First-principles data

With ωB97M-V/SMD//B3LYP-D4 with no outer waters, we obtain for aqueous [Mn(C2H4NO2)(H2O)4]⁺ (octahedral, sextet, ligand bound by 1 amine N and 1 carboxyl O; ligand, in any protonation state: glycinate) a Mn IAO atomic charge of 1.45 e, an intrinsic atomic orbital charge on the glycinate ligand of -0.77 e, an average net charge per water ligand from IAO population analysis of 0.08 e, a most positive H atomic charge (IAO) of 0.433 e and an integrated spin density on Mn of 4.80.